{"compound": "InGaZnO₄ (amorphous)", "system": "O atom (bonded to 1 In and 2 Ga; to 2 In and 2 Ga without the defect; 3.06 Å from the defect) at interstitial H (charge -1; as H on metal; nearest metals Zn at 1.6 Å, Zn at 1.7 Å, In at 3.2 Å, In at 3.2 Å and Ga at 3.3 Å)", "method": "LAK on r²SCAN geometries", "remark": "such values missed their lab check; a learned potential made the glass; usually not the lowest form at this charge", "NQCC C_Q for ¹⁷O [MHz]": 3.22}